Calculated properties

With vdW-DF-cx, we obtain for Ir2LaMgGe2 [P-3m1] a N(E) within ~0.2 eV of EF of 0.499 states/eV per atom.

With revTPSS, we obtain for MoGe [P4/nmm] a N(E) within ~0.2 eV of EF of 0.302 states/eV per atom and a ⟨vF⟩ of 4.613 10⁵ m/s.

Calculations on Sc2C [P-3m1] (-0.5% biaxial strain in the (0001) plane) with DFT-PBEsol yield a N(E) within ~0.2 eV of EF of 0.891 states/eV per atom, a ⟨vF⟩ of 2.143 10⁵ m/s, an elastic strain energy of 0.643 meV/atom and a mean biaxial stress (tension positive) of -1.256 GPa.

Calculations on Ni4RhTa [F-43m] with r²SCAN+rVV10 yield a N(E) within ~0.2 eV of EF of 1.018 states/eV per atom.

With rev-vdW-DF2, we obtain for AgPdCa [Imma] (on the lattice of CaPdCu) a N(E) within ~0.2 eV of EF of 0.294 states/eV per atom.

Calculations on CuLa2CaBa [P4/mmm] with DFT-r2SCAN yield a N(E) within ~0.2 eV of EF of 1.374 states/eV per atom, a free-carrier plasma energy averaged over all directions of 2.499 eV, an ab-plane unscreened plasma frequency of 2.331 eV, a c-axis unscreened plasma energy of 2.806 eV, a directionally averaged resistivity–mean free path product of 23.62 10⁻¹⁶ Ω m² and a basal-plane ρλ of 29.25 10⁻¹⁶ Ω m².

Calculations on NbSiSb [P4/nmm] with DFT-r2SCAN yield a N(E) within ~0.2 eV of EF of 0.157 states/eV per atom.

Calculations on CuRhTi [C2/c] with AM05 yield a N(E) within ~0.2 eV of EF of 0.505 states/eV per atom.

Calculations on SnCoLa3 [Pm-3m] (-0.8% biaxial strain in the (111) plane) with DFT (LDA) yield a N(E) within ~0.2 eV of EF of 0.756 states/eV per atom, an elastic strain energy of 1.324 meV/atom and a mean biaxial stress (tension positive) of -0.939 GPa.

With DFT-HSE06, we obtain for Al2NiMo [Fm-3m] (+1% biaxial strain in the (001) plane) a N(E) within ~0.2 eV of EF of 0.665 states/eV per atom, a ⟨vF⟩ of 5.175 10⁵ m/s and a mean biaxial stress (tension positive) of 2.548 GPa.

Calculations on GaTi2N [R-3m] (at 5 GPa) with DFT-HSE06 yield a N(E) within ~0.2 eV of EF of 0.280 states/eV per atom and a ⟨vF⟩ of 4.516 10⁵ m/s.

Calculations on Zr5W [C2/m] with r²SCAN+SOC yield a N(E) within ~0.2 eV of EF of 1.252 states/eV per atom.

With DFT-r2SCAN, we obtain for TaCuAg [P4/nmm] a N(E) within ~0.2 eV of EF of 0.443 states/eV per atom, a free-carrier plasma energy averaged over all directions of 5.423 eV, an ab-plane unscreened plasma frequency of 6.037 eV, a c-axis unscreened plasma energy of 3.917 eV, a directionally averaged resistivity–mean free path product of 11.39 10⁻¹⁶ Ω m² and a basal-plane ρλ of 9.113 10⁻¹⁶ Ω m².

With DFT-HSE06, we obtain for MgScCu3Ag [R3m] a N(E) within ~0.2 eV of EF of 0.427 states/eV per atom.

Calculations on Pt3Pd2 [P-3m1] (on the lattice of Pt3Au2) with LAK yield a N(E) within ~0.2 eV of EF of 1.825 states/eV per atom.

Calculations on Ru2Pt [P-62m] (on the lattice of Ru2Ni) with DFT-PBEsol yield a N(E) within ~0.2 eV of EF of 1.017 states/eV per atom, a free-carrier plasma energy averaged over all directions of 6.348 eV, a c-axis unscreened plasma energy of 6.731 eV, a directionally averaged resistivity–mean free path product of 5.659 10⁻¹⁶ Ω m², a basal-plane ρλ of 6.716 10⁻¹⁶ Ω m² and a ρ0λ along c of 4.305 10⁻¹⁶ Ω m².

Calculations on GaW6Ti [Amm2] with rMS-RPBEl (remark: doubtful: the average over energy may be far from the value at the Fermi level itself, and can even change the other way) yield a N(E) within ~0.2 eV of EF of 0.701 states/eV per atom.

Calculations on CoRuTiP2 [I-4m2] (on the lattice of ScRuCoP2) with r²SCAN+rVV10 yield a N(E) within ~0.2 eV of EF of 0.562 states/eV per atom.

With DFT-HSE06, we obtain for MoP2 [C2/m] (-3% biaxial strain in the (001) plane) (remark: doubtful: the average over energy may be far from the value at the Fermi level itself, and can even change the other way) a N(E) within ~0.2 eV of EF of 0.122 states/eV per atom.

With DFT-HSE06, we obtain for Zr3Mo2 [R-3m] (on the lattice of Ti3Mo2) a N(E) within ~0.2 eV of EF of 0.738 states/eV per atom.

With DFT-HSE06, we obtain for AgAsSe [P-3m1] (on the lattice of CuAsSe) a N(E) within ~0.2 eV of EF of 0.274 states/eV per atom.

Calculations on TaVP2 [Imm2] (on the lattice of VMoP2) with optB88-vdW yield a N(E) within ~0.2 eV of EF of 0.224 states/eV per atom and a ⟨vF⟩ of 2.697 10⁵ m/s.

Calculations on FeB-type MnB [Pnma] with DFT-PBEsol yield a N(E) within ~0.2 eV of EF of 0.611 states/eV per atom, a spin polarization near the Fermi level of 31.41 % and a max. atomic spin moment ms of 1.757 μ_B.

With BEEF-vdW, we obtain for Au2CuY [I4/mmm] a N(E) within ~0.2 eV of EF of 0.497 states/eV per atom and a ⟨vF⟩ of 7.102 10⁵ m/s.

Calculations on Ni2Y2GeSi [P-6m2] with MGGAC yield a N(E) within ~0.2 eV of EF of 0.931 states/eV per atom.

Calculations on Y3PdCu2 [P4/mmm] with HSE12 yield a N(E) within ~0.2 eV of EF of 0.540 states/eV per atom.

Calculations on AgPdSc [I4mm] (on the lattice of ScAuAg) with SCAN yield a N(E) within ~0.2 eV of EF of 0.553 states/eV per atom and a ⟨vF⟩ of 4.546 10⁵ m/s.

Calculations on IrPtNiSi3 [R3m] (on the lattice of CoPtNiSi3) with optB88-vdW yield a N(E) within ~0.2 eV of EF of 0.435 states/eV per atom.

Calculations on IrTaGe [P-62m] (on the lattice of TaNiGe) with DFT-r2SCAN yield a N(E) within ~0.2 eV of EF of 0.743 states/eV per atom.

With DFT-r2SCAN, we obtain for PbSn2Si [I-42d] (+2% uniaxial strain along [110], other dimensions held) a N(E) within ~0.2 eV of EF of 0.054 states/eV per atom, an elastic strain energy of 3.294 meV/atom and a tension-positive uniaxial stress of 1.604 GPa.

With DFT-r2SCAN, we obtain for NbTaHfC3 [P3m1] (+1.2% biaxial strain in the (11-20) plane) a N(E) within ~0.2 eV of EF of 0.273 states/eV per atom, a free-carrier plasma energy averaged over all directions of 5.632 eV, a directionally averaged resistivity–mean free path product of 11.83 10⁻¹⁶ Ω m², an elastic strain energy of 6.376 meV/atom and a mean biaxial stress (tension positive) of 7.304 GPa.

Calculations on ZnCdYLa [P4mm] with LAK yield a N(E) within ~0.2 eV of EF of 1.020 states/eV per atom and a ⟨vF⟩ of 2.240 10⁵ m/s.